AlGa3N4 (I-42m, tetragonal), under uniaxial strain of -3% in the [001] direction by CHGNet 0.3.0 (machine-learned potential) → atomic volume 11.4 Å³ per atom
Ta5Pt (P2/m) by DFT-r2SCAN → unit cell dimension a 3.347 Å, length of lattice vector b 4.609 Å, cell length c 6.975 Å, density 17.48 g/cm³, ⟨dNN⟩ 2.796 Å, mean interatomic distance between platinum and its 8 nearest neighbouring atoms 2.819 Å
Ba6Te2S3Se (C2) by DFT-r2SCAN → hole effective mass (harmonic mean over directions) 0.584 m_e
Al2AsSb (P-4m2, tetragonal), (4,4) superlattice by PBEsol+D3(BJ) → calculated Eg 0.77 eV
YCuOTe (P4/nmm) by DFT-r2SCAN (remark: doubtful: two programs disagree under PBEsol) → optical anisotropy Δn (ne − no) -0.196
CdMgMn4Te6 (P3m1, trigonal) by DFT-r2SCAN (remark: not the ground state) → density 4.702 g/cm³, ⟨dNN⟩ 2.763 Å, unit cell dimension a 4.544 Å, cell length c 22.16 Å, mean bond length between the Mn site and its 4 nearest neighbours 2.764 Å
2H delafossite copper aluminum oxide by DFT-PBEsol → largest normal-mode wavenumber at the simulation cell's Brillouin-zone center 834.4 1/cm
titanium diarsenide (P6_422, hexagonal) by DFT-r2SCAN → formation energy per atom -0.50 eV per atom